How well do first-principles methods describe Mg3Bi2 (P-3m1)?

### Formation energy
| source | value | notes |
|---|---|---|
| HSE06+D3 | -0.321 eV/atom | calculated |
| expt. | -36.5 kcal/mol, or -0.317 eV/atom | formation enthalpy |

### Density
| source | value | notes |
|---|---|---|
| HSE06+D3 | 6.27 g/cm³ | calculated |
| expt. | 5.945 g/cm³ | 298 K |